formula & space group & method & shortest Zn nearest-neighbor distance [Å] \\
\hline
ordered Mg0.5Zn0.5O & Cm, no. 8 & r2SCAN & 1.968 \\